Simulation summary

crystal & symmetry & case & functional & remark & result \\
\hline
LaSn & Pm-3m & - & WC & without LO-TO splitting & highest optical phonon frequency at Γ 109 1/cm \\
SrCaSnGeSe4 & #1 & - & hybrid DFT (HSE06) & - & formation enthalpy -1.20 eV/atom \\
AgAuCu4 & #12 & -1.5% uniaxial strain along [010] & DFT (r2SCAN) & - & density of states N(E) averaged over approximately E_F ± 0.4 eV 0.267 states/eV per atom; E(ε) − E(0) 0.464 meV per atom; tension-positive uniaxial stress -0.624 GPa \\
TiMo2TaSi4 & Pmm2 & -1.2% biaxial strain in the (100) plane & SevenNet-0 (machine-learned potential) & - & E(ε) − E(0) 2.563 meV per atom; mean in-plane normal stress in the tension-positive convention -2.190 GPa \\
MnFe6 & #12 & +1% uniaxial strain along [010] & DFT-PBEsol & not the ground state; doubtful & volume per atom 10.0 Å³ per atom \\
MnFeIr2Co2In2 & #23 & - & DFT-PBEsol & - & density of states N(E) averaged over approximately E_F ± 0.4 eV 0.620 states/eV per atom; spin polarisation of the electronic states near the Fermi level 2.11 %; maximum spin magnetic moment on a single atom 3.106 μ_B; relative energy vs. the P-4m2 ordering with 100% heteroatomic pairs 19.94 meV per atom \\
Zr2GeAsTe2 & #115 & - & rev-vdW-DF2 & - & density of states N(E) averaged over approximately E_F ± 0.2 eV 0.348 states/eV per atom \\
AgAu4AlSn2 & #25 & on the lattice of AgAu4InSn2 & DFT-PBEsol & - & avg. NN distance r_NN 2.806 Å; Al-site bond length averaged over the 12 nearest neighbours 3.026 Å \\
FeCo2Ni & #119 & +1.6% biaxial strain in the (001) plane & MEAM (force field) & - & E(ε) − E(0) 4.451 meV per atom; mean in-plane normal stress in the tension-positive convention 3.778 GPa \\
AgAlGeS4 & #1 & - & DFT-PBEsol & doubtful: it relaxed to a cell whose proportions differ from the given one's by over 8% & formation enthalpy -0.49 eV/atom \\
MnNiTe2O8 & #164 & - & DFT (r2SCAN) & doubtful: the cell is unstable against strain in DFT & elastic constant C11 132.8 GPa; elastic constant C12 180.9 GPa; elastic constant C13 58.68 GPa; elastic constant C33 201.1 GPa; elastic constant C44 18.41 GPa \\
TlLi2BiCl6 & R-3 & - & DFT (LDA) & - & calculated band gap 3.20 eV \\